Crystal & Case & Method & Remark & Theoretical band gap E_g [eV] \\
\hline
rutile cell of 12 TiO2 formula units with 1 Ti replaced with Mg and 1 O atom removed & most stable of the arrangements considered, mechanically free, symmetry Pm & HSE06 on r2SCAN+rVV10 geometries & not checked against measurements & 3.58 \\